First-principles data

We ran HSE06 + SOC on SiGe (Ge fraction 0.5)/Si0.28125Ge0.65625Sn0.0625 grown on Si0.5Ge0.5(001) and found that its CBO (Si0.28125Ge0.65625Sn0.0625 − Si0.5Ge0.5) is 0.094 eV, its VBO (Si0.5Ge0.5 − Si0.28125Ge0.65625Sn0.0625) is -0.373 eV, its computed band gap of Si0.5Ge0.5 is 0.968 eV and its computed band gap of Si0.28125Ge0.65625Sn0.0625 is 0.689 eV.
When Zn0.6875Mg0.3125Se/MgS0.9375Se0.0625 on ZnSe(110) is calculated with HSE06 + SOC, the CBO (MgS0.9375Se0.0625 − Zn0.6875Mg0.3125Se) is 0.488 eV, the VBO (Zn0.6875Mg0.3125Se − MgS0.9375Se0.0625) is 1.257 eV, the computed band gap of Zn0.6875Mg0.3125Se is 2.597 eV and the computed band gap of MgS0.9375Se0.0625 is 4.342 eV.
When Sr0.5Pb0.5HfO3/KTaO3 on KNbO3(001) is calculated with a dielectric-dependent hybrid + SOC (remark: this method failed a lab check: barrier for electrons), the CBO (KTaO3 − Sr0.5Pb0.5HfO3) is -1.091 eV.
We ran HSE06 + SOC on In0.75Ga0.25As0.4375P0.1875Sb0.375/InAs grown on GaSb(001) and found that its CBO (InAs − In0.75Ga0.25As0.4375P0.1875Sb0.375) is -0.295 eV, its VBO (In0.75Ga0.25As0.4375P0.1875Sb0.375 − InAs) is 0.275 eV, its computed band gap of In0.75Ga0.25As0.4375P0.1875Sb0.375 is 0.282 eV and its computed band gap of InAs is 0.263 eV.
When Si/SiGe (Ge fraction 0.53125) grown on Si0.46875Ge0.53125(001) is calculated with HSE06 + SOC, the CBO (Si0.46875Ge0.53125 − Si) is 0.470 eV, the VBO (Si − Si0.46875Ge0.53125) is -0.277 eV, the computed band gap of Si is 0.772 eV and the computed band gap of Si0.46875Ge0.53125 is 0.964 eV.
When InP/In0.625Ga0.375As0.5625P0.4375 grown on InP(001) is calculated with HSE06 + SOC, the CBO (In0.625Ga0.375As0.5625P0.4375 − InP) is -0.163 eV, the VBO (InP − In0.625Ga0.375As0.5625P0.4375) is -0.307 eV, the computed band gap of InP is 1.384 eV and the computed band gap of In0.625Ga0.375As0.5625P0.4375 is 0.915 eV.
When InP/InAsP (P fraction 0.125) grown on InP(001) is calculated with HSE06 + SOC, the CBO (InAs0.875P0.125 − InP) is -0.408 eV, the VBO (InP − InAs0.875P0.125) is -0.529 eV, the computed band gap of InP is 1.384 eV and the computed band gap of InAs0.875P0.125 is 0.447 eV.
We ran HSE06 + SOC on GaSb/InGaSb (In fraction 0.375) grown on GaSb(001) and found that its CBO (In0.375Ga0.625Sb − GaSb) is -0.131 eV, its VBO (GaSb − In0.375Ga0.625Sb) is -0.129 eV, its computed band gap of GaSb is 0.589 eV and its computed band gap of In0.375Ga0.625Sb is 0.329 eV.
We ran HSE06 + SOC on MgS0.3125Te0.6875/Hg0.5Zn0.25Mg0.25Se on GaSb(001) and found that its CBO (Hg0.5Zn0.25Mg0.25Se − MgS0.3125Te0.6875) is -1.768 eV, its VBO (MgS0.3125Te0.6875 − Hg0.5Zn0.25Mg0.25Se) is 0.058 eV, its computed band gap of MgS0.3125Te0.6875 is 2.700 eV and its computed band gap of Hg0.5Zn0.25Mg0.25Se is 0.990 eV.
We ran a dielectric-dependent hybrid + SOC on BaSn0.75Ge0.25O3/Sr0.5Ca0.5HfO3 on KTaO3(001) (remark: this method failed a lab check: barrier for electrons) and found that its CBO (Sr0.5Ca0.5HfO3 − BaSn0.75Ge0.25O3) is 3.464 eV.
We ran HSE06 + SOC on InAlP (In fraction 0.375)/AlAsP (P fraction 0.1875) grown on GaAs(001) and found that its CBO (AlAs0.8125P0.1875 − In0.375Al0.625P) is 0.000 eV, its VBO (In0.375Al0.625P − AlAs0.8125P0.1875) is -0.182 eV, its computed band gap of In0.375Al0.625P is 2.141 eV and its computed band gap of AlAs0.8125P0.1875 is 1.959 eV.
When AlAs0.1875Sb0.8125/InAs on InAs(110) is calculated with HSE06 + SOC, the CBO (InAs − AlAs0.1875Sb0.8125) is -1.319 eV, the VBO (AlAs0.1875Sb0.8125 − InAs) is 0.123 eV, the computed band gap of AlAs0.1875Sb0.8125 is 1.496 eV and the computed band gap of InAs is 0.300 eV.
We ran HSE06 + SOC on Cd0.375Mg0.625S0.0625Te0.9375/CdTe on CdTe(001) and found that its CBO (CdTe − Cd0.375Mg0.625S0.0625Te0.9375) is -0.529 eV, its VBO (Cd0.375Mg0.625S0.0625Te0.9375 − CdTe) is -0.356 eV, its computed band gap of Cd0.375Mg0.625S0.0625Te0.9375 is 2.151 eV and its computed band gap of CdTe is 1.266 eV.
When AlAsSb (Sb fraction 0.6875)/InGaAs (In fraction 0.375) grown on InP(001) is calculated with HSE06 + SOC, the CBO (In0.375Ga0.625As − AlAs0.3125Sb0.6875) is -0.859 eV, the VBO (AlAs0.3125Sb0.6875 − In0.375Ga0.625As) is 0.137 eV, the computed band gap of AlAs0.3125Sb0.6875 is 1.324 eV and the computed band gap of In0.375Ga0.625As is 0.602 eV.
When InAlSb (In fraction 0.9375)/In0.875Al0.125As0.3125Sb0.6875 grown on InSb(001) is calculated with HSE06 + SOC (remark: a layer has next to no gap), the CBO (In0.875Al0.125As0.3125Sb0.6875 − In0.9375Al0.0625Sb) is -0.261 eV, the VBO (In0.9375Al0.0625Sb − In0.875Al0.125As0.3125Sb0.6875) is 0.025 eV, the computed band gap of In0.9375Al0.0625Sb is 0.160 eV and the computed band gap of In0.875Al0.125As0.3125Sb0.6875 is -0.076 eV.
We ran HSE06 + SOC on InAsP (P fraction 0.75)/InAlAs (In fraction 0.625) grown on InP(001) and found that its CBO (In0.625Al0.375As − InAs0.25P0.75) is 0.171 eV, its VBO (InAs0.25P0.75 − In0.625Al0.375As) is -0.116 eV, its computed band gap of InAs0.25P0.75 is 1.094 eV and its computed band gap of In0.625Al0.375As is 1.149 eV.